DFT (r2SCAN) gives Mn5Pd6Au (Immm) a manganese 3d occupation number per atom of 5.4, a mean energy of the filled manganese 3d states measured from the Fermi level of -3.37 eV, a palladium 4d occupation number per atom of 9.4, a mean energy of the filled palladium 4d states measured from the Fermi level of -3.10 eV, a gold 5d occupation number per atom of 9.7 and a mean energy of the filled gold 5d states measured from the Fermi level of -4.63 eV.
DFT (r2SCAN) gives UNi4Sn (F-43m) a uranium 6d occupation number per atom of 3.4, a mean energy of the filled uranium 6d states measured from the Fermi level of -3.66 eV, a uranium 5f occupation number per atom of 3.0, a mean energy of the filled uranium 5f states measured from the Fermi level of -1.12 eV, a nickel 3d occupation number per atom of 8.8 and a mean energy of the filled nickel 3d states measured from the Fermi level of -2.08 eV.
r2SCAN+rVV10 gives SnTeSe3 (P63mc) a tin 5s occupation number per atom of 1.8, a mean energy of the filled tin 5s states measured from the Fermi level of -6.12 eV, a tin 5p occupation number per atom of 1.9, a tellurium 5s occupation number per atom of 2.0, a mean energy of the filled tellurium 5s states measured from the Fermi level of -12.03 eV and a tellurium 5p occupation number per atom of 3.3.
DFT (r2SCAN) predicts that YbZnGaAl2 (I4mm) has an ytterbium 5d occupation number per atom of 2.0, a mean energy of the filled ytterbium 5d states measured from the Fermi level of -3.44 eV, an ytterbium 4f occupation number per atom of 13.8, a mean energy of the filled ytterbium 4f states measured from the Fermi level of -0.34 eV, a zinc 3d occupation number per atom of 9.9 and a mean energy of the filled zinc 3d states measured from the Fermi level of -7.97 eV.